compound & space group & case & theory & average outward displacement of the defect's nearest neighbors [angstrom] & maximum host-atom displacement [angstrom] \\
\hline
Ga2 Ni1 Sc6 & P-62m & neutral $\mathrm{V_{Ga}}$, 27-atom cell & DFT-r2SCAN & -0.042 & 0.278 \\
As6 Mo1 Ta1 W2 & Cm & neutral $\mathrm{V_{W}}$ (8-fold site), 30-atom cell & DFT-r2SCAN & -0.002 & 0.127 \\
Cd1 S3 Sn2 & Imm2 & neutral $\mathrm{V_{S}}$ (4-fold site), 30-atom cell & r2SCAN+rVV10 & -0.353 & 0.713 \\
Cd7 S2 Se6 Sn1 & P1 & neutral $\mathrm{Se_{S}}$ (next to 6 Cd), 32-atom cell & DFT-r2SCAN & 0.056 & 0.064 \\